- the reaction Si(CH3)2(OC(CF3)(CHC(CF3)(O)))* → hfac* + Si(CH3)2* on Ru(0001), hfac: hexafluoroacetylacetonate: harmonic transition-state theory on rev-vdW-DF2 (remark: this method missed its lab check on barriers) 200 °C forward rate constant, log10(k/s⁻¹) 8.9, 300 °C forward rate constant, log10(k/s⁻¹) 9.7, 400 °C forward rate constant, log10(k/s⁻¹) 10.2, log10 of the site-normalized backward rate constant in s⁻¹ at unit coverages, 300 °C 9.3
- the reaction SiH2Cl* → SiHCl* + H* on Mo(110): harmonic transition-state theory on r2SCAN+rVV10//rev-vdW-DF2 (remark: the same calculation in rev-vdW-DF2 missed its lab check on barriers) 200 °C forward rate constant, log10(k/s⁻¹) 11.6, 300 °C forward rate constant, log10(k/s⁻¹) 11.8, 400 °C forward rate constant, log10(k/s⁻¹) 12.0, log10 of the site-normalized backward rate constant in s⁻¹ at unit coverages, 300 °C 7.9